r2SCAN ΔSCF predicts that a Zn atom (neighbours O at 1.91, 1.98, 2.00 and 2.04 Å; nearest metal Ga at 3.11 Å; 2.27 Å from the defect) at interstitial H (charge +1; as a hydroxyl; nearest metals Zn at 2.3 Å, Ga at 2.3 Å, Zn at 2.4 Å, Ga at 2.6 Å and Ga at 2.6 Å) in gallium zinc oxide (amorphous, 1 Ga per 1 Zn) (remark: not checked against measurements; a learned potential made the glass; without the cell's charged background, about 0.2 eV higher per unit of positive charge) has a XPS chemical shift ΔE<sub>b</sub> of the Zn 2p level relative to its mean in the defect-free film of 0.11 eV. r2SCAN ΔSCF gives a Zn atom (neighbours O at 1.89, 1.90 and 1.95 Å; nearest metal Zn at 2.83 Å; 2.84 Å from the defect) at an O vacancy (charge +2; the missing O was bonded to 4 Zn; nearest metals Zn at 2.2 Å, Zn at 2.6 Å, Zn at 2.8 Å, Ga at 3.1 Å and Zn at 3.3 Å) in gallium zinc oxide (amorphous, 1 Ga per 2 Zn) (remark: not checked against measurements; a learned potential made the glass; includes a lasting rearrangement of the glass; without the cell's charged background, about 0.2 eV higher per unit of positive charge) a XPS chemical shift ΔE<sub>b</sub> of the Zn 2p level relative to its mean in the defect-free film of 0.27 eV. HSE06 ΔSCF on r2SCAN geometries predicts that a Zn atom (neighbours O at 1.91, 1.96, 2.02 and 2.08 Å; nearest metal Ga at 2.80 Å) in non-crystalline In–Ga–Zn oxide with [In]:[Ga]:[Zn] = 1:4:1 (defect-free, melt-quenched sample 7) (remark: not checked against measurements; a learned potential made the glass) has a XPS chemical shift ΔE<sub>b</sub> of the Zn 2p level relative to its mean in the defect-free film of 0.28 eV. PBEsol ΔSCF on r2SCAN geometries predicts that Ag on Zn's site next to a vacancy of Zn in zinc-blende ZnS (F-43m) (charge -1, atom: Zn with 3 S at 2.25 to 2.28 Å, 4.2 Å from the defect) (remark: such values missed their lab check, which had only other elements) has a Zn 2p binding energy shift with respect to the pristine bulk of 0.37 eV. r2SCAN ΔSCF on HSE06 geometries gives a Zn atom (bonded to 3 O at 1.97 to 2.11 Å and 1 N at 2.05 Å; bonded to the added N; 0.4 Å into the amorphous InGaZn4O7 from the interface) at an O vacancy with 2 N in place of 2 O beside it (charge +3; spin moment 1 μB; 0.8 Å into the amorphous Al2O3 from the interface) in a stack of amorphous Al2O3 on amorphous InGaZn4O7 (remark: atoms' shifts narrowly missed their lab check; one small model of the interface; the mean of any spin-split line; includes a wider rearrangement of the stack; atoms move off their sites) a Zn 2p core-level shift (CLS) referenced to the same atom in the defect-free cell of 0.80 eV. LAK ΔSCF on r2SCAN geometries predicts that a Zn atom (neighbours O at 1.87, 2.00 and 2.31 Å; H at 1.54 Å; nearest metal Ga at 2.82 Å; 1.54 Å from the defect) at interstitial H (charge -1; as H on metal; nearest metals Zn at 1.5 Å, Zn at 2.0 Å, Zn at 2.7 Å, Zn at 2.8 Å and Zn at 3.0 Å) in gallium zinc oxide (amorphous, 1 Ga per 5 Zn) (remark: not checked against measurements; a learned potential made the glass; usually not the lowest form at this charge; without the cell's charged background, about 0.2 eV higher per unit of positive charge) has a XPS chemical shift ΔE<sub>b</sub> of the Zn 2p level relative to its mean in the defect-free film of 0.23 eV. HSE06 ΔSCF on r2SCAN geometries predicts that a Zn atom (neighbours O at 1.90, 1.95 and 1.96 Å; H at 1.71 Å; nearest metal Ga at 2.85 Å; 1.71 Å from the defect) at interstitial H (charge -1; as H on metal; nearest metals Zn at 1.7 Å, Ga at 1.7 Å, Zn at 2.6 Å, Ga at 3.2 Å and In at 3.3 Å) in amorphous In-Ga-Zn oxide (In:Ga:Zn = 1:1:2) (remark: not checked against measurements; a learned potential made the glass; usually not the lowest form at this charge; includes a lasting rearrangement of the glass; without the cell's charged background, about 0.2 eV higher per unit of positive charge) has a XPS chemical shift ΔE<sub>b</sub> of the Zn 2p level relative to its mean in the defect-free film of -0.21 eV. HSE06 ΔSCF on r2SCAN geometries predicts that a random atom in non-crystalline In–Ga–Zn oxide with [In]:[Ga]:[Zn] = 4:1:1 (no defects introduced) (remark: not checked against measurements; a learned potential made the glass) has an average Zn 2p binding energy shift of 14 sites with respect to the Zn average in the defect-free film of -0.08 eV, a ΔBE(Zn 2p) relative to the Zn mean in the defect-free film (min of 14 sites) of -0.37 eV, a Zn 2p core-level shift (CLS) from the mean Zn 2p BE of the defect-free film, maximum across 14 sites of 0.31 eV, a 1-sigma scatter of the zinc 2p core-electron binding energy shift (ΔCEBE) across 14 sites of 0.23 eV, a Zn 2p core-level shift (CLS) averaged over the 8 sites with 4 O as bonded neighbours and referenced to the mean Zn binding energy in the defect-free film of 0.01 eV and a Zn 2p core-level shift (CLS) averaged over the 6 sites with 5 O as bonded neighbours and referenced to the mean Zn binding energy in the defect-free film of -0.19 eV.